First-principles data

1. Mg3Zn3Y4Mn2 intermetallic (I4/mmm, No. 139): r2SCAN meta-GGA magnetization M 0.63 Bohr magnetons per atom
2. Co9CuPd2 intermetallic (Immm, No. 71): GAM magnetization M 1.46 Bohr magnetons per atom
3. MoFeCoPb (F-43m): PBEsol+SOC magnetization M 0.73 Bohr magnetons per atom
4. NbReS3Se (P3m1, No. 156): HSE06+D3(BJ) magnetization M 0.04 Bohr magnetons per atom
5. calcium iridium manganese silicide CaIrMnSi2 (I-4m2, No. 119): N12 magnetization M 0.45 Bohr magnetons per atom
6. Ba4FeCuO6 (C2/m): HSE06 hybrid DFT magnetization M 0.25 Bohr magnetons per atom
7. MoPt3Al2 intermetallic (P4/mmm, No. 123), constrained to the MoRu3Al2 lattice: PBEsol+SOC magnetization M 0.05 Bohr magnetons per atom
8. tungsten hafnium titanium oxide WHfTiO6 (P312, No. 149): r2SCAN meta-GGA magnetization M 0.22 Bohr magnetons per atom
9. Mn3Pt2 intermetallic (P4/mmm, No. 123), uniaxial strain ∥ [100]: +1%: AM05 (remark: not the ground state; doubtful) magnetization M 1.80 Bohr magnetons per atom
10. gadolinium aluminum oxide Gd3AlO (P-4m2, No. 115): HSE06 hybrid DFT magnetization M 0.00 Bohr magnetons per atom
11. NbCoGa2 (P4/mmm), on the lattice of VCoGa2: HISS magnetization M 0.25 Bohr magnetons per atom
12. rutile VO2, biaxially strained by -0.75% in the (110) plane: r2SCAN meta-GGA magnetization M 0.33 Bohr magnetons per atom
13. manganese silicide Mn5Si (Cmmm, No. 65), at p = 6 GPa: OFR2 magnetization M 0.50 Bohr magnetons per atom
14. cadmium manganese telluride CdMnTe2 (Pmm2, No. 25): optB88-vdW+U (remark: not the ground state) magnetization M 1.25 Bohr magnetons per atom
15. MnSn2 (P4/mmm): HSE06 hybrid DFT (remark: not the ground state) magnetization M 1.40 Bohr magnetons per atom
16. CoCu2In2 (P3m1), at 8 GPa: PBEsol+SOC (remark: doubtful) magnetization M 0.01 Bohr magnetons per atom
17. Fe5Ga intermetallic (C2/m, No. 12), uniaxial strain ∥ [010]: +2.4%: DFT (PBEsol) magnetization M 1.84 Bohr magnetons per atom
18. MnS2 (R-3m), +3.6% biaxial strain in the (0001) plane, other dimensions held: optB88-vdW magnetization M 1.00 Bohr magnetons per atom
19. VNi3 intermetallic (I4/mmm, No. 139), constrained to the TaNi3 lattice: DFT-LDA magnetization M 0.00 Bohr magnetons per atom
20. Hf2ZrVN4 (P4mm), on the lattice of Hf2ZrTiN4: DFT (PBEsol) magnetization M 0.15 Bohr magnetons per atom
21. zirconium gallium iron nitride Zr6Ga2FeN3 (C2/m, No. 12): optB86b-vdW magnetization M 0.15 Bohr magnetons per atom
22. titanium cobalt germanide TiCo2Ge (Fm-3m, No. 225), constrained to the TiCo2Si lattice: HSE06 hybrid DFT magnetization M 0.50 Bohr magnetons per atom [expt.: unstrained TiCo2Ge (L2_1, Fm-3m): saturation moment per atom 0.485 μB]
23. CrMoSi3C5 (R3m, No. 160): HSE12s magnetization M 0.21 Bohr magnetons per atom
24. barium chromium fluoride BaCrF6 (R-3m, No. 166), biaxially strained by -0.5% in the (0001) plane: DFT-LDA magnetization M 0.25 Bohr magnetons per atom